First-principles data

MACE-MPA-0+D3(BJ) (machine-learned potential) gives beta-quartz silicon dioxide a relative energy vs. the P41212 polymorph of 3.04 meV per atom.